surface-fluorinated monoclinic HfO₂(001) bearing 7.6 bridging fluorine atoms per square nanometer, surface Hf atom (bonded to 4 O and 2 F, and to N of the adsorbate; 0.9 Å below the adsorbate-free surface's top heavy atom; one of 2 alike) beside intact adsorbed Hf(NMe2)4, coverage 0.95 × 10¹⁴ cm⁻² by HSE06 ΔSCF on r²SCAN+rVV10 geometries (remark: its lab check passed, but had no case like this; one of several forms of this termination; the surface is metastable, as it has a lower form; its calibration, in a metal, may not carry over; less sure for a transition metal in a compound) -> Hf 4f7/2 BE (vs. E_vac of the adsorbate-free surface, one-point calibration to experiment) 22.53 eV